Calculated properties

1. Pd2Y3 (R-3), Hf atom occupying an Y lattice site (10-fold site), substituted fraction x = 1/18: GGA-PBEsol substitution energy 0.67 eV
2. Ru4ScSn3 (I4/mmm), As atom occupying a Sn lattice site (site 2 of 2), substituted fraction x = 1/12: GGA-PBEsol (remark: doubtful) substitution energy 0.39 eV
3. Pb5Se7Sn2 (C2/m), N atom occupying a Se lattice site (site 4 of 4), substituted fraction x = 1/14: DFT-LDA substitution energy 2.83 eV
4. La6SnP2Se3 (P-1), S substituting for Se (site 1 of 2), 1 in 9: MACE-MPA-0 (machine-learned potential) substitution energy -0.22 eV
5. ZnGa2O4 (I41/amd), Ag substituting for Ga, 1 in 8: WC (remark: doubtful: it includes the strain energy of another functional's geometry) substitution energy 5.75 eV
6. BaPt3 (R-3m), Sr atom occupying a Ba lattice site, substituted fraction x = 1/8: BEEF-vdW (remark: doubtful: it includes the strain energy of another functional's geometry) substitution energy 0.17 eV
7. F7FrY2 (Cmmm), O atom occupying a F lattice site (site 2 of 3), substituted fraction x = 1/21: GGA-PBEsol substitution energy 4.23 eV
8. Sn3S4Se2 (P3m1), Cl substituting for Se (site 1 of 2), 1 in 14: rVV10 (remark: doubtful) substitution energy -1.23 eV
9. Co2NiSe4 (I4_1/amd), P atom occupying a Se lattice site, substituted fraction x = 1/16: N12 (remark: doubtful: it includes the strain energy of another functional's geometry) substitution energy 0.32 eV
10. Ti2InN (R3m), C substituting for N, 1 in 7: DFT-LDA (remark: doubtful: it includes the strain energy of another functional's geometry) substitution energy 2.33 eV
11. Fe2GeSi (P4/mmm), Al atom occupying a Si lattice site, substituted fraction x = 1/8: GGA-PBEsol substitution energy -0.09 eV
12. Ag2Al7Y3 (C2/m), Zn atom occupying an Al lattice site (6-fold site), substituted fraction x = 1/21: GAM (remark: doubtful: it includes the strain energy of another functional's geometry) substitution energy 0.27 eV